Formula	Symmetry	Case	Theory	Computed band-gap energy [eV]
Cs2MoOBr5	I4mm	(100) surface, 11.2 Å film	HSE06	2.37
ZrV₂B₂	I4/mmm	(100)-oriented surface, 6.8 Å thick	HSE06	0.00
Ca2SiO4	C2/c	-	r2SCAN+D3(BJ)	5.45
Y6Zn3SiGe2	C2/m	-	vdW-DF3-opt1	0.00